An N atom (in C2H8NSi; bonded to 2 C and Si, and to Zn of the surface) of reacted SiH3(NMe2) (split into C2H8NSi (on O and Zn) and H (on Ga)) on bare non-crystalline InGaZnO4 (coverage 0.86 per nm²) was studied in r2SCAN ΔSCF on r2SCAN+rVV10 geometries (remark: its lab check passed, but had no case like this; one small patch, and a learned potential made the glass; other products may be lower), where its N 1s BE (vs. E_vac of the adsorbate-free surface, one-point calibration to experiment) equals 405.52 eV.
Within PBE0-D3(BJ)//ωB97X-D3(BJ), the gas-phase ion-pair formation e⁻ + SnCl3(SMe) → SnCl2(SMe)⁺ + Cl⁻ + e⁻ (remark: not checked against measurements) is found to have a reaction threshold energy from thermochemistry at 0 K of 7.85 eV.
the H_O substitutional defect in an Mo(110)/amorphous Al2O3/Mo(110) metal-insulator-metal stack (0.9 Å from the electrode's outer plane at interface 1, at a site bonded to 1 Al + 3 Mo, 8.9×10¹³ per cm²) was studied in r²SCAN (remark: one site in one model; the defect moves or rebonds away from this site; includes a wider rearrangement of the stack; another form of the defect shifts it differently; only its sign was checked against measurements), where its ΔSBH for electrons (positive = increase in effective work function) equals -0.12 eV.
Within LAK on r2SCAN geometries, an O atom (bonded to 2 In and 1 Ga; 3.69 Å from the defect) at interstitial H (charge -1; as a hydroxyl; nearest metals Ga at 2.5 Å, Zn at 2.7 Å, In at 2.7 Å, Zn at 3.1 Å and In at 3.2 Å) in amorphous InGaZnO_x (In/Ga/Zn molar ratio 4/1/1) (remark: such values missed their lab check; a learned potential made the glass; it may ionize in a larger cell; metals trap two of the electrons, and in HSE06 such forms are almost never as stable as charge +1) is found to have a ¹⁷O quadrupolar coupling constant C_Q of 4.68 MHz.